First-principles data

* amorphous gallium zinc oxide with an atomic Ga:Zn ratio of 1:1, O atom (bonded to 1 Ga and 3 Zn at 1.92 to 2.05 Å), quenched structure 1, no defects: HSE06 on r2SCAN geometries (remark: such values missed their lab check; a learned potential made the glass) quadrupole coupling C_Q of ¹⁷O 1.98 MHz
* (110) MgF2, ligand transfer F* + Hacac → acac* + HF, which hands acac to a top Mg atom (originally bonded to 5 F), in-plane supercell area: 1.58 nm2: ωB97M-V//r2SCAN+rVV10 (remark: r2SCAN+rVV10 missed its lab check on barriers; a lower path may exist; no saddle was found; the product has a lower form) activation barrier (from the adsorbed state) 2.33 eV
* short-circuited WN/wz-GaN/WN heterostructure (N-terminated electrodes, all layers (0001)-oriented), t = 8 cation planes, WN (NiAs type) strained to film, abrupt, single-domain, planes numbered along +P: r2SCAN+rVV10 (remark: not checked against measurements; an electrode reconstructed) out-of-plane polar cation-anion offset in cation plane 7 0.64 Å, out-of-plane polar cation-anion offset in cation plane 8 0.66 Å
* SnH2(C2H4)(g) dissociating to SnH2(g) and C2H4(g): PBE0-D3(BJ)//ωB97X-D3(BJ) (remark: not checked against measurements) bond dissociation energy at 0 K 0.64 eV